Calculated properties

LDA predicts that Cu3Rh (Immm) has a density of states within about 0.4 eV of the Fermi level of 0.878 states/eV per atom.
PBEsol gives PdOsLa₂ (Amm2) (remark: doubtful: it relaxed to a cell whose proportions differ from the given one's by over 8%) a density of states within about 0.2 eV of the Fermi level of 0.433 states/eV per atom, a shear modulus (Hill average) of 15.02 GPa, a Young's modulus (Hill average) of 42.51 GPa, a Poisson's ratio (Hill average) of 0.415, a longitudinal speed of sound in a polycrystal of 3.184 km/s and a transverse speed of sound in a polycrystal of 1.214 km/s.
LDA gives W2Ag2CuAl3 (P4mm) a volume of 14.7 Å³/atom.
PBEsol+DMFT predicts that NbV₃ (P4/mmm) (fixed V₃W cell) has a largest lasting moment of a d shell in the paramagnet of 0.362 μB, a largest instantaneous moment of a d shell of 1.927 μB and a mass enhancement of the quasiparticles of 1.315.
EAM (force field) predicts that L12 Al₃Ti (+4.5% shear, axes [110] and [001]) has a lowest optical phonon at the zone centre (negative if imaginary) of 222.6 cm⁻¹.
SevenNet-0 (machine-learned potential) predicts that PbZnAg₂S₄ (I-4) has a formation energy of -0.26 eV/atom.
HSE06 predicts that PbCsI₃ (I4/mcm) has a calculated band gap of 2.08 eV.
PET-OMat-S (machine-learned potential) gives Pt3Ni2Ag (P4/mmm) a volume of 14.4 Å³/atom.
TM predicts that InAl3P3As (Pmm2) (-0.75% biaxial strain in the (001) plane) has a volume of 21.9 Å³/atom.
LDA predicts that GaMg₃ (I4/mmm) has a formation energy of -0.09 eV/atom.
r2SCAN gives Al₃Ni₆Ti₂Ta (Immm) a volume of 12.7 Å³/atom.
SevenNet-l3i5 (machine-learned potential) gives fct PtCo (remark: without LO-TO splitting) a highest zone-center phonon frequency of 223 cm-1.